Crystal	Space group	Theory	High-frequency dielectric constant ε∞ (r2SCAN)
BeCdSi₂As₄	I4̄, No. 82	DFT-r2SCAN	10.69